DFT results

1. CaMg6O8Zn in P4/mmm, at 300 K: r2SCAN cubic anharmonic force as a percentage of the harmonic force at classical thermal displacements 13, four-phonon percentage of the total scattering rate of heat-carrying phonons 11
2. pyrite-type tin dioxide in Pa-3, at 600 K: r2SCAN cubic anharmonic force as a percentage of the harmonic force at classical thermal displacements 18, four-phonon percentage of the total scattering rate of heat-carrying phonons 5, percent of lattice heat conduction due to interband phonon tunneling 5
3. BaLaNbO6Zn in P1, at 300 K: r2SCAN cubic anharmonic force as a percentage of the harmonic force at classical thermal displacements 15, four-phonon percentage of the total scattering rate of heat-carrying phonons 8, percent of lattice heat conduction due to interband phonon tunneling 24
4. Gd2O5Ti in Pnma, at 300 K: r2SCAN cubic anharmonic force as a percentage of the harmonic force at classical thermal displacements 15, four-phonon percentage of the total scattering rate of heat-carrying phonons 8, percent of lattice heat conduction due to interband phonon tunneling 27
5. Ge3Ti5 in P6_3/mcm, at 600 K: r2SCAN cubic anharmonic force as a percentage of the harmonic force at classical thermal displacements 18, four-phonon percentage of the total scattering rate of heat-carrying phonons 12, percent of lattice heat conduction due to interband phonon tunneling 4
6. Ga2O7V2 in C2/c, at 600 K: r2SCAN+U cubic anharmonic force as a percentage of the harmonic force at classical thermal displacements 22, four-phonon percentage of the total scattering rate of heat-carrying phonons 17, percent of lattice heat conduction due to interband phonon tunneling 48
7. KAs4O6Br in P6/mmm, at 300 K: r2SCAN+rVV10 cubic anharmonic force as a percentage of the harmonic force at classical thermal displacements 15, four-phonon percentage of the total scattering rate of heat-carrying phonons 23, percent of lattice heat conduction due to interband phonon tunneling 11
8. zirconium disulfide in P6_3mc, at 300 K: r2SCAN+rVV10 cubic anharmonic force as a percentage of the harmonic force at classical thermal displacements 17, four-phonon percentage of the total scattering rate of heat-carrying phonons 8, percent of lattice heat conduction due to interband phonon tunneling 1
9. As2Ru3Ti2 in R3m, at 300 K: r2SCAN cubic anharmonic force as a percentage of the harmonic force at classical thermal displacements 13, four-phonon percentage of the total scattering rate of heat-carrying phonons 5, percent of lattice heat conduction due to interband phonon tunneling 1
10. AgAlCd2Te4 in I-42m, at 300 K: r2SCAN+rVV10 cubic anharmonic force as a percentage of the harmonic force at classical thermal displacements 23, four-phonon percentage of the total scattering rate of heat-carrying phonons 28, percent of lattice heat conduction due to interband phonon tunneling 4
11. CaP2S6 in C2/c, at 300 K: r2SCAN cubic anharmonic force as a percentage of the harmonic force at classical thermal displacements 17, four-phonon percentage of the total scattering rate of heat-carrying phonons 15, percent of lattice heat conduction due to interband phonon tunneling 20
12. AsBiNiO5 in P-1, at 600 K: r2SCAN+U cubic anharmonic force as a percentage of the harmonic force at classical thermal displacements 21, four-phonon percentage of the total scattering rate of heat-carrying phonons 10, percent of lattice heat conduction due to interband phonon tunneling 15
13. Cu3(AsO4)2 in P-1, at 600 K: r2SCAN cubic anharmonic force as a percentage of the harmonic force at classical thermal displacements 25, four-phonon percentage of the total scattering rate of heat-carrying phonons 23, percent of lattice heat conduction due to interband phonon tunneling 15
14. FORh in Pmmn, at 600 K: r2SCAN+rVV10 cubic anharmonic force as a percentage of the harmonic force at classical thermal displacements 19, four-phonon percentage of the total scattering rate of heat-carrying phonons 20, percent of lattice heat conduction due to interband phonon tunneling 1
15. AlCrS4Zn in Imma, at 300 K: r2SCAN cubic anharmonic force as a percentage of the harmonic force at classical thermal displacements 17, four-phonon percentage of the total scattering rate of heat-carrying phonons 5, percent of lattice heat conduction due to interband phonon tunneling 2
16. yttrium oxycyanamide in P-3m1, at 300 K: r2SCAN cubic anharmonic force as a percentage of the harmonic force at classical thermal displacements 16, four-phonon percentage of the total scattering rate of heat-carrying phonons 17, percent of lattice heat conduction due to interband phonon tunneling 3
17. PtSO4 in P42/m, at 600 K: r2SCAN cubic anharmonic force as a percentage of the harmonic force at classical thermal displacements 19, four-phonon percentage of the total scattering rate of heat-carrying phonons 18, percent of lattice heat conduction due to interband phonon tunneling 3
18. ordered Mg0.2Zn0.8O in P3m1, at 300 K: r2SCAN cubic anharmonic force as a percentage of the harmonic force at classical thermal displacements 21, four-phonon percentage of the total scattering rate of heat-carrying phonons 9
19. ordered Cd0.5Zn0.5O in Pna2_1, at 300 K: r2SCAN cubic anharmonic force as a percentage of the harmonic force at classical thermal displacements 24, four-phonon percentage of the total scattering rate of heat-carrying phonons 11, percent of lattice heat conduction due to interband phonon tunneling 2
20. CaGa2S4 in Fddd, at 300 K: r2SCAN cubic anharmonic force as a percentage of the harmonic force at classical thermal displacements 17, four-phonon percentage of the total scattering rate of heat-carrying phonons 6, percent of lattice heat conduction due to interband phonon tunneling 18
21. NaCdPO4 in Pnma, at 300 K: r2SCAN cubic anharmonic force as a percentage of the harmonic force at classical thermal displacements 14, four-phonon percentage of the total scattering rate of heat-carrying phonons 8, percent of lattice heat conduction due to interband phonon tunneling 13
22. MnP-type palladium monosilicide in Pnma, at 600 K: r2SCAN cubic anharmonic force as a percentage of the harmonic force at classical thermal displacements 27, four-phonon percentage of the total scattering rate of heat-carrying phonons 15, percent of lattice heat conduction due to interband phonon tunneling 5
23. FeRh2Se4 in C2/m, at 600 K: r2SCAN cubic anharmonic force as a percentage of the harmonic force at classical thermal displacements 27, four-phonon percentage of the total scattering rate of heat-carrying phonons 16, percent of lattice heat conduction due to interband phonon tunneling 15
24. clinopyroxene ZnSiO3 in C2/c, at 300 K: r2SCAN cubic anharmonic force as a percentage of the harmonic force at classical thermal displacements 13, four-phonon percentage of the total scattering rate of heat-carrying phonons 18, percent of lattice heat conduction due to interband phonon tunneling 18